Calculated properties

The reaction [C5H7O2]* + Hf(NMe2)4 → NMe2* + [C5H7O2]Hf(NMe2)3 (Hf(NMe2)4 = tetrakis(dimethylamido)hafnium) at a full inhibitor layer of acetylacetone (enol) (bound by Hacac + NH2* → C5H7O2* + NH3; 3.4 per nm²) on amorphous Si₃N₄ with surface densities of 4.3 NH₂ and 4.3 NH per nm² (at a gas pressure of 10 Pa, in a 1.16 nm² simulation cell) was studied in transition-state theory on optB88-vdW//r2SCAN+rVV10 (remark: not checked against measurements; from a constrained structure, not a true saddle; its edge-sharing tetrahedra may be unusually reactive; one patch of a glass that a learned potential made; other bonds change too; the final products' energy is unknown; the slab has a lower form; with estimated vibrations), where its log10 of the net rate per site in s⁻¹, ignoring competing reactions (150 °C) equals -59.1, its log10 of the net rate per site in s⁻¹, ignoring competing reactions (250 °C) equals -49.1 and its log10 of the net rate per site in s⁻¹, ignoring competing reactions (350 °C) equals -42.3.